[rev-vdW-DF2] Al* on Cu(111): shortest bond from adsorbate Al to surface Cu = 2.42 Å
[rev-vdW-DF2] surface-bound AlCl on aluminum-terminated θ-CuAl2(001): shortest bond from adsorbate Al to surface Cu = 2.62 Å, shortest bond from adsorbate Al to surface Al = 2.69 Å, shortest bond from adsorbate Cl to surface Al = 2.38 Å, Al-Cl bond length within the adsorbate = 2.41 Å